Relaxed structures from a DFT study of these cases:
- bulk tetragonal (P42/nmc) HfO2; clamped to the polar phase's lattice in its (100) plane, pseudocubic indices, fourfold axis in the plane along the polar phase's long axis
- bulk fcc Pt; stress-free
- a shorted capacitor of tetragonal (P42/nmc) HfO2 (100) between Pt(110) electrodes; 8 cation planes thick, clamped to the polar phase's lattice, pseudocubic indices, fourfold axis in the plane along the polar phase's long axis, fcc Pt strained to fit the film, abrupt single-domain model

They can include metastable forms, forms that only their symmetry keeps from distorting, and reference structures, such as a clean host or a free molecule. Many lattices were held, and may come from another functional. Learned potentials proposed many of the starting structures, and made any amorphous part.

A periodic stack of film and electrode (48 Hf, 96 O and 56 Pt atoms), relaxed in r2SCAN+rVV10 with its third lattice vector free:
200
Lattice="5.2214 0 0 0 15.0354 0 -1.9417 -3.7648 32.2237" pbc="T T T"
O 4.289 1.204 0.834
O 1.679 11.333 0.825
O 4.886 13.589 0.817
O 2.275 13.984 0.815
O 1.708 3.803 1.08
O 4.314 8.731 1.065
O 1.659 1.265 1.315
O 3.827 6.247 1.254
O 1.218 6.291 1.251
O 4.272 11.267 1.305
O 4.28 3.792 1.475
O 1.665 8.746 1.465
Hf 0.375 2.486 2.302
Hf 2.985 10.049 2.296
Hf 3.059 0.167 2.376
Hf 0.446 12.369 2.372
Hf 2.757 5.05 2.52
Hf 0.142 7.486 2.519
O 4.212 13.729 3.351
O 1.6 13.843 3.354
O 4.563 1.183 3.463
O 1.952 11.354 3.453
O 4.398 6.109 3.642
O 1.783 6.42 3.636
O 1.941 1.255 3.785
O 0.95 3.74 3.831
O 3.576 8.776 3.803
O 4.545 11.276 3.765
O 3.481 3.804 4.012
O 0.888 8.737 3.992
Hf 0.418 -0.146 4.69
Hf 3.024 12.686 4.684
Hf -0.268 4.855 5.105
Hf 2.348 7.674 5.095
Hf 2.366 2.646 5.21
Hf -0.24 9.886 5.19
O 4.588 13.616 5.858
O 1.98 13.96 5.869
O 0.934 6.239 6.132
O 3.539 6.285 6.139
O 0.891 1.221 6.214
O 3.518 1.307 6.23
O 0.905 11.234 6.2
O 3.508 11.311 6.182
O 1.147 3.73 6.5
O 3.783 3.802 6.536
O 1.17 8.729 6.508
O 3.759 8.796 6.465
Hf 2.351 0.177 7.492
Hf -0.31 2.331 7.498
Hf 2.355 5.187 7.494
Hf -0.259 7.335 7.476
Hf 2.299 10.212 7.462
Hf -0.256 12.371 7.472
O 3.472 13.73 8.44
O 0.856 13.859 8.446
O 3.905 6.063 8.638
O 1.289 6.458 8.625
O 3.763 1.183 8.734
O 3.76 11.249 8.741
O 1.166 11.374 8.696
O 1.153 1.296 8.8
O 0.021 3.55 9.133
O 2.602 3.927 9.118
O 0.025 8.613 9.056
O 2.649 8.971 9.064
Hf -0.342 -0.156 9.822
Hf 2.251 12.728 9.807
Hf 4.174 4.824 10.247
Hf 1.589 7.707 10.209
Hf 4.213 9.869 10.239
Hf 1.572 2.673 10.325
O 1.187 -1.09 11.013
O 3.788 13.67 10.991
O 0.176 6.24 11.186
O 2.785 6.294 11.204
O 0.105 1.222 11.327
O 0.101 11.253 11.26
O 2.764 11.337 11.258
O 2.696 1.316 11.399
O 2.99 3.792 11.648
O 0.398 8.755 11.57
O 3.02 8.801 11.572
O 0.364 3.737 11.681
Hf 4.206 7.345 12.546
Hf 1.556 10.219 12.491
Hf 4.128 2.338 12.626
Hf 1.593 5.193 12.598
Hf 4.205 12.405 12.568
Hf 1.56 0.163 12.66
O 2.645 -1.311 13.642
O 0.039 -1.17 13.646
O 3.157 6.083 13.718
O 0.544 6.498 13.682
O 0.458 11.416 13.678
O 2.95 1.214 13.885
O 0.358 1.304 13.933
O 3.019 11.297 13.874
O 1.938 8.999 14.05
O -0.688 8.647 14.135
O 1.798 3.97 14.249
O -0.784 3.548 14.287
Hf 4.057 -0.09 14.947
Hf 1.409 12.572 15.033
Hf 0.858 7.76 15.252
Hf 3.583 9.94 15.297
Hf 3.386 4.885 15.365
Hf 0.777 2.69 15.496
O -0.201 11.335 16.082
O 0.251 -1.221 16.239
O 2.826 -1.153 16.216
O -0.603 6.339 16.259
O 1.997 6.334 16.309
O -0.677 1.317 16.368
O 2.31 8.785 16.384
O 2.36 11.357 16.555
O 1.919 1.345 16.663
O -0.438 3.837 16.809
O 2.178 3.841 16.759
O -0.277 8.848 16.761
Hf 4.017 12.611 17.48
Hf 3.399 2.421 17.619
Hf 0.767 5.353 17.722
Hf 3.383 7.476 17.673
Hf 1.062 10.128 17.662
Hf 1.381 -0.312 17.803
O 2.391 -1.828 18.649
O -0.402 11.116 18.633
O -0.26 -1.108 18.651
O 2.342 6.174 18.739
O 2.454 9.058 18.706
O -0.272 6.735 18.762
Pt 2.321 1.388 19.891
Pt -0.262 1.489 19.873
Pt 1.033 3.74 19.997
Pt 3.641 3.723 20.115
Pt -0.259 9.978 20.384
Pt 2.351 10.04 20.47
Pt 2.366 -1.107 20.635
Pt -0.255 -0.963 20.714
Pt -0.266 5.997 20.735
Pt 2.348 5.94 20.773
Pt 1.052 8.073 21.834
Pt 3.667 8.07 21.835
Pt 1.041 11.939 21.836
Pt 3.668 11.945 21.837
Pt 1.031 1.177 22.43
Pt 3.649 1.161 22.366
Pt 2.343 3.504 22.602
Pt -0.267 3.574 22.569
Pt 2.352 -1.172 23.314
Pt -0.266 10.03 23.294
Pt 2.343 10.008 23.291
Pt -0.253 -1.147 23.358
Pt -0.239 6.198 23.367
Pt 2.367 6.158 23.372
Pt 3.651 11.856 24.838
Pt 3.659 0.653 24.928
Pt 1.065 4.311 24.874
Pt 3.677 4.347 24.889
Pt 1.052 8.216 24.87
Pt 3.661 8.209 24.858
Pt 1.038 11.842 24.853
Pt 1.057 0.618 24.978
Pt -0.255 -1.449 26.43
Pt 2.354 -1.43 26.421
Pt -0.249 2.5 26.411
Pt 2.366 2.512 26.425
Pt -0.254 6.388 26.373
Pt 2.358 6.416 26.387
Pt -0.246 10.035 26.487
Pt 2.369 10.029 26.479
Pt -1.561 0.49 27.815
Pt 1.072 0.481 27.842
Pt -1.552 4.525 27.831
Pt 1.035 4.529 27.832
Pt 1.069 8.25 28.042
Pt -1.546 -3.266 28.078
Pt 1.056 -3.283 28.134
Pt -1.554 8.279 28.092
Pt -0.247 2.47 29.119
Pt 2.362 2.537 29.122
Pt 2.369 6.227 29.349
Pt -0.257 -1.218 29.358
Pt 2.355 -1.451 29.538
Pt -0.249 6.465 29.522
Pt -0.206 9.797 29.865
Pt 2.404 10.215 29.883
O 2.406 -0.071 31.146
O -0.268 2.045 31.132
O 2.344 2.971 31.134
O -0.199 5.086 31.136
O -0.349 -2.128 31.168
O 2.267 7.14 31.157
Hf 1.428 8.815 32.027
Hf -1.18 11.218 32.019
Hf 1.087 -1.168 32.218
Hf 3.264 1.446 32.172
Hf 0.654 3.572 32.174
Hf -1.525 6.173 32.209
